Computed values

crystal & symmetry & method & V/N [Å3/atom] \\
\hline
tetragonal intermetallic Ti$_3$ReCu & No. 107 & r2SCAN & 15 \\